At the PBEsol level, Hf₂Ni₂AlAs [I4̄2d] (+1% strain applied along the [001] axis) (remark: doubtful) shows an effective mass of electrons of 0.48 m_e. According to PET-OMat-S (machine-learned potential), Mn₂Rh₃P [P3̄m1] has a V/N of 13.6 Å3/atom. At the r2SCAN level, Co₄ZnIn₃ [P4/mmm] shows a density of states within about 0.2 eV of the Fermi energy of 0.549 states/eV per atom, a VRH shear modulus G of 76.74 GPa, a polycrystalline Young's modulus (Hill) of 198.4 GPa, a stiffness matrix element C11 of 226.2 GPa, a stiffness matrix element C12 of 127.0 GPa and a stiffness matrix element C13 of 125.0 GPa. At the r2SCAN level, W₅Co [Cmmm] (uniaxial ε_[100] = -2.25%, ε⊥ = 0) shows a magnetic moment of 0.35 μ_B/atom. According to r2SCAN, YNaPb₂S₄ [P2/m] has a hole effective mass (harmonic mean over directions) of 0.421 m_e. At the r2SCAN level, half-Heusler ErNiSb shows a density of states within about 0.2 eV of the Fermi energy of 1.986 states/eV per atom, an average Fermi velocity of 0.163 10⁵ m/s, a spin polarization near EF of -99.22 %, a VRH shear modulus G of 62.90 GPa, a polycrystalline Young's modulus (Hill) of 155.6 GPa and a stiffness matrix element C11 of 204.7 GPa. At the SevenNet-0 (machine-learned potential) level, Co₆NiGe₄ [P3m1] shows an enthalpy of formation of -0.16 eV/atom. According to MACE-MPA-0 (machine-learned potential), Ca₂Pd₂Zn [Immm] has a wavenumber of the lowest-lying optical phonon at the Brillouin zone centre (negative if imaginary) of 82.73 1/cm. According to r2SCAN, Sc₂Pd₃Ag [P4mm] (-1% biaxial strain parallel to (001)) has a density of states within about 0.2 eV of the Fermi energy of 0.567 states/eV per atom, an energy relative to the unstrained structure of 1.769 meV per atom and an average in-plane normal stress (+ tensile, − compressive) of -1.487 GPa. According to r2SCAN+D3(BJ), TeI4 [I41/amd] (+2.25% uniaxial strain along [001]) has a V/N of 43.2 Å3/atom. According to r2SCAN, Y₄Ir₇Pb₆ [Im3̄m] has a density of states within about 0.4 eV of the Fermi energy of 0.376 states/eV per atom. According to PET-MAD-S 1.6 (machine-learned potential), AgLaPt2Al2 [P-3m1] has a V/N of 19.2 Å3/atom.